DFT results

At the DFT-r2SCAN level, Ca4Y2InO4 (I4/mmm) shows an elastic shear modulus of 54 GPa and a Young's modulus E of 134 GPa.
At the DFT-r2SCAN level, PdAu (I41/amd) shows an elastic shear modulus of 47 GPa and a Young's modulus E of 129 GPa.
According to r2SCAN+D4, Th2C (R-3m) has an elastic shear modulus of 26 GPa and a Young's modulus E of 68 GPa.
According to DFT-r2SCAN, TaWN (P4/nmm) has an elastic shear modulus of 192 GPa and a Young's modulus E of 485 GPa.
At the DFT-r2SCAN level, Li4Ba6Sr6Ag2Sc6Hf3O24Te6 (F222) shows an elastic shear modulus of 58 GPa and a Young's modulus E of 142 GPa.
According to DFT-r2SCAN, MgS (P6_3/mmc) has an elastic shear modulus of 52 GPa and a Young's modulus E of 127 GPa.
According to DFT-r2SCAN, CeZr3C2N2 (P6_3mc) has an elastic shear modulus of 139 GPa and a Young's modulus E of 340 GPa.
At the DFT-r2SCAN level, Ag2Te3O8 (P2_1/c) shows an elastic shear modulus of 29 GPa and a Young's modulus E of 72 GPa.
At the DFT-r2SCAN level, MgZr2TiN4 (P4_2/mmc) shows an elastic shear modulus of 180 GPa and a Young's modulus E of 434 GPa.
According to DFT-PBEsol, Ac2NTe (P4/nmm) has an elastic shear modulus of 25 GPa and a Young's modulus E of 65 GPa.
According to DFT-r2SCAN, TiTa4N5 (P6_3/mmc) has an elastic shear modulus of 246 GPa and a Young's modulus E of 598 GPa.
According to DFT-r2SCAN, Li2MnTe2 (P-3m1) has an elastic shear modulus of 18 GPa and a Young's modulus E of 48 GPa.
According to DFT-r2SCAN, CoSi3P3 (Cm) has an elastic shear modulus of 100 GPa and a Young's modulus E of 236 GPa.
At the DFT-r2SCAN level, Mn3O(SeO3)3 (C2/m) shows an elastic shear modulus of 23 GPa and a Young's modulus E of 59 GPa.
According to DFT-r2SCAN, Ta3Ni5Sb5 (C2) has an elastic shear modulus of 68 GPa and a Young's modulus E of 172 GPa.
At the DFT-r2SCAN level, Co2GaGe (Fm-3m) shows an elastic shear modulus of 57 GPa and a Young's modulus E of 154 GPa.